First-principles data

BEEF-vdW on rescaled rev-vdW-DF2 geometries gives substitutional Mn at a lattice site 2.3 Å below the stepped Ru(10-15) surface (remark: the same calculation in rev-vdW-DF2 missed its lab check on pure metals; its moment differs between functionals, so its structure may too) an energy of substituting a free manganese atom for ruthenium, with the removed atom going to solid ruthenium of -3.56 eV and a segregation energy relative to the equivalent site 3.9 Å below the surface (negative if this site is favored) of -0.23 eV.

BEEF-vdW on rescaled rev-vdW-DF2 geometries gives Ag in place of one Ti atom 0.8 Å below the Si/Ti-terminated TiSi(210) surface (axes b < c < a) (remark: the same calculation in rev-vdW-DF2 missed its lab check on pure metals) an Ag-for-Ti substitution energy vs. solid silver and titanium of 2.10 eV and a segregation energy relative to the equivalent site 5.1 Å below the surface (negative if this site is favored) of -1.29 eV.

r2SCAN+rVV10 on rescaled rev-vdW-DF2 geometries gives the (111) face of palladium with one rhodium atom incorporated substitutionally in its first atomic layer (remark: the same calculation in rev-vdW-DF2 missed its lab check on pure metals) a Rh-for-Pd substitution energy vs. solid rhodium and palladium of 0.62 eV and a segregation energy relative to the equivalent site 4.5 Å below the surface (negative if this site is favored) of 0.33 eV.

BEEF-vdW on rescaled rev-vdW-DF2 geometries predicts that Si-terminated MnP-type RhSi(011) with one Si atom replaced by H at a depth of 1.4 Å (cell axes b < a < c, H displaced to one side of the vacancy, counting the cost of forming it) (remark: the same calculation in rev-vdW-DF2 missed its lab check on pure metals) has a ΔE_sub for H replacing Si, gas-phase ½ H2 and solid Si references of 2.33 eV and a segregation energy relative to the equivalent site 4.2 Å below the surface (negative if this site is favored) of -0.23 eV.